First-principles data

crystal & symmetry & functional & V/N [Å^3/atom] \\
\hline
Tb3ScS6 & Ia-3 & r²SCAN & 24.7 \\